DFT results

LaYTe$_{3}$ (space group Pnma) / r2SCAN+rVV10 / electron effective mass: 0.39 m_e
CaPb$_{2}$SnS$_{4}$ (space group P2/m) / r2SCAN+rVV10 / electron effective mass: 0.16 m_e
Rb$_{3}$K$_{2}$PuO$_{6}$ (space group C2/m) / r²SCAN / electron effective mass: 31.00 m_e
SrI$_{2}$ (space group Pbca) / r2SCAN+rVV10 / electron effective mass: 1.40 m_e
Rb$_{3}$DyHo$_{2}$S$_{6}$ (space group C2/m) / r2SCAN+rVV10 / electron effective mass: 0.53 m_e
Na$_{2}$CeScSe$_{4}$ (space group P2/m) / r2SCAN+rVV10 / electron effective mass: 0.80 m_e
CaLaCoNbO$_{6}$ (space group Pc) / r2SCAN+U / electron effective mass: 9.10 m_e
CuGaCl$_{4}$ (space group Pna2$_{1}$) / r²SCAN / electron effective mass: 0.55 m_e